| formula | system | method | remark | adsorption energy (negative if bound) [eV] |
|---|---|---|---|---|
| H2Se-adsorbed α-quartz SiO2 (0001) surface, 9.7 geminal silanol groups/nm² | coverage 0.70 per nm², intact | rev-vdW-DF2//r2SCAN+rVV10 | the same calculation in r2SCAN+rVV10 missed its lab check | -0.21 |